First-principles data

crystal & method & interfacial energy per unit area (γ$_{int}$) [J/m2] \\
\hline
ReO3 on ZnO(0001) & r²SCAN & 0.77 \\